Li2PbHgTe4 in I-42m, Cu_i center by r2SCAN+rVV10 (remark: with one Li atom pushed out of its site, may include the filling of a band) → binding energy of one added Cu atom 0.23 eV